Simulation summary

DFT-PBEsol run on Nb7Au in P4/mmm, Ta substituting for Nb (site 3 of 3), 1 in 28 finished: density of states N(E) averaged over approximately EF ± 0.4 eV = 0.874 states/eV per atom
r2SCAN+rVV10 run on ScRhCoIn in F4̄3m, cubic finished: density of states N(E) averaged over approximately EF ± 0.4 eV = 0.383 states/eV per atom
DFT-r2SCAN run on NaBa3Ta2O9 in P-3m1, neutral Na-on-Ba antisite (site 1 of 2), 30-atom cell finished: density of states N(E) averaged over approximately EF ± 0.4 eV = 0.683 states/eV per atom
HISS run on TiAl₇ in C2/m, monoclinic, Ta atom occupying a Ti lattice site, 1 in 9 (remark: doubtful) finished: density of states N(E) averaged over approximately EF ± 0.4 eV = 0.376 states/eV per atom
MS1 run on Co2NiAl in R3m, Ru substituting for Co (next to 9 Co and 3 Ni), 25% Ru finished: density of states N(E) averaged over approximately EF ± 0.4 eV = 0.744 states/eV per atom, spin polarisation near the Fermi level = -6.94 %, total magnetization of the cell = 5.224 Bohr magnetons, maximum spin magnetic moment on a single atom = 1.780 Bohr magnetons
DFT-r2SCAN run on Hf₄O in Pm3̄m, cubic, Ti atom occupying a Hf lattice site (14-fold site), 1 in 32 finished: density of states N(E) averaged over approximately EF ± 0.4 eV = 0.675 states/eV per atom
HSE12s run on Si2GeSn in Imm2, neutral Si vacancy (next to 1 Ge, 1 Si and 2 Sn), 32-atom cell finished: density of states N(E) averaged over approximately EF ± 0.4 eV = 0.124 states/eV per atom
r2SCAN+SOC run on Sc₄CuC₂Sb in P6̄m2, hexagonal, In atom occupying a Sb lattice site, 1 in 4 finished: density of states N(E) averaged over approximately EF ± 0.4 eV = 0.463 states/eV per atom
DFT-PBEsol run on Be₃Nb in R3̄m, rhombohedral, neutral vacancy on the Be sublattice (site 3 of 3), 48-atom cell finished: density of states N(E) averaged over approximately EF ± 0.4 eV = 0.383 states/eV per atom
HSE12 run on TiRh₂Sn in Immm, orthorhombic finished: density of states N(E) averaged over approximately EF ± 0.4 eV = 0.155 states/eV per atom
r2SCAN+rVV10 run on hexagonal PtSn, Cr atom occupying a Sn lattice site, 1 in 16 finished: density of states N(E) averaged over approximately EF ± 0.4 eV = 0.369 states/eV per atom, spin polarisation near the Fermi level = 7.46 %, total magnetization of the cell = 4.072 Bohr magnetons, maximum spin magnetic moment on a single atom = 3.773 Bohr magnetons
SCAN run on η-AuSn₄ in Ccce, orthorhombic finished: density of states N(E) averaged over approximately EF ± 0.4 eV = 0.391 states/eV per atom
MS-PBEl run on PtNi₃Ge₂ in P4mm, tetragonal finished: density of states N(E) averaged over approximately EF ± 0.4 eV = 0.285 states/eV per atom
DFT-PBEsol run on Na₂FeBr₄ in Cmmm, orthorhombic finished: density of states N(E) averaged over approximately EF ± 0.4 eV = 0.468 states/eV per atom, spin polarisation near the Fermi level = -99.98 %, maximum spin magnetic moment on a single atom = 3.516 Bohr magnetons
DFT-HSE06 run on Au₈Ag₃In₂ in Cmmm, orthorhombic, neutral Au antisite on the Ag site (12-fold site), 26-atom cell finished: density of states N(E) averaged over approximately EF ± 0.4 eV = 0.272 states/eV per atom
r2SCAN+SOC run on cubic perovskite BaMoO₃ in Pm3̄m, cubic, K atom occupying a Ba lattice site, 1 in 8 (remark: doubtful) finished: density of states N(E) averaged over approximately EF ± 0.4 eV = 0.364 states/eV per atom
DFT-PBEsol run on Mg₃RhPd₂Ga₃ in P6̄2m, hexagonal, Cu atom occupying a Mg lattice site, 1 in 9 finished: density of states N(E) averaged over approximately EF ± 0.4 eV = 0.422 states/eV per atom
N12 run on YRuPO in P4/nmm, tetragonal, neutral Ru antisite on the Y site, 32-atom cell (remark: doubtful: the average over energy may be far from the value at the Fermi level itself, and can even change the other way) finished: density of states N(E) averaged over approximately EF ± 0.4 eV = 0.361 states/eV per atom
DFT (LDA) run on GeSi₁₅ in R3, rhombohedral, Sb atom occupying a Si lattice site (site 5 of 7), 1 in 30 finished: density of states N(E) averaged over approximately EF ± 0.4 eV = 0.215 states/eV per atom
DFT (LDA) run on α-iron disilicide, Ge atom occupying a Si lattice site, 1 in 16 finished: density of states N(E) averaged over approximately EF ± 0.4 eV = 0.425 states/eV per atom
DFT-HSE06 run on BaMo2O6 in P-31m (remark: doubtful: the average over energy may be far from the value at the Fermi level itself, and can even change the other way) finished: density of states N(E) averaged over approximately EF ± 0.4 eV = 0.203 states/eV per atom
BLYP run on delafossite PdCoO2 in R-3m finished: density of states N(E) averaged over approximately EF ± 0.4 eV = 0.446 states/eV per atom
DFT-HSE06 run on Ta₂W₂MoSi₁₀ in Fmm2, orthorhombic finished: density of states N(E) averaged over approximately EF ± 0.4 eV = 0.174 states/eV per atom
rVV10 run on Zr₃TiSeTe₇ in P3m1, trigonal, Bi atom occupying a Te lattice site (site 6 of 7), 1 in 21 finished: density of states N(E) averaged over approximately EF ± 0.4 eV = 0.514 states/eV per atom
DFT-r2SCAN run on ZrMn₆AlSn₅ in P6̄m2, hexagonal, Sb atom occupying a Sn lattice site (site 2 of 4), 6.67% Sb (remark: doubtful: the cell isn't fully relaxed) finished: density of states N(E) averaged over approximately EF ± 0.4 eV = 0.706 states/eV per atom, spin polarisation near the Fermi level = -22.11 %, total magnetization of the cell = 48.6 Bohr magnetons, maximum spin magnetic moment on a single atom = 3.113 Bohr magnetons
DFT-r2SCAN run on YZn₁₂ in C2/m, monoclinic finished: density of states N(E) averaged over approximately EF ± 0.4 eV = 0.202 states/eV per atom
MS-B86bl run on cubic potassium hexabromoiridate(IV), neutral vacancy on the Ir sublattice, 36-atom cell finished: density of states N(E) averaged over approximately EF ± 0.4 eV = 1.067 states/eV per atom
BLYP run on ScTi₂Ir₉ in P4/mmm, tetragonal, Ag atom occupying an Ir lattice site (site 1 of 4), 11.1% Ag finished: density of states N(E) averaged over approximately EF ± 0.4 eV = 0.785 states/eV per atom
WC run on Co₃Ru₃Ge₂Si in P6̄2m, hexagonal finished: density of states N(E) averaged over approximately EF ± 0.4 eV = 1.136 states/eV per atom, spin polarisation near the Fermi level = -47.04 %, maximum spin magnetic moment on a single atom = 1.454 Bohr magnetons
DFT-HSE06 run on SrNiGe₃ in I4mm, tetragonal, Co atom occupying a Ni lattice site, 1 in 5 finished: density of states N(E) averaged over approximately EF ± 0.4 eV = 0.274 states/eV per atom
DFT-HSE06 run on Mg₄Bi₃ in I4̄3d, cubic, Ag atom occupying a Mg lattice site, 6.25% Ag finished: density of states N(E) averaged over approximately EF ± 0.4 eV = 0.205 states/eV per atom
OFR2 run on Fe₃RhSb₈ in P2/m, monoclinic, neutral vacancy on the Fe sublattice (site 1 of 2), 24-atom cell (remark: doubtful) finished: density of states N(E) averaged over approximately EF ± 0.4 eV = 0.549 states/eV per atom, spin polarisation near the Fermi level = 0.88 %, total magnetization of the cell = 1.545 Bohr magnetons, maximum spin magnetic moment on a single atom = 0.695 Bohr magnetons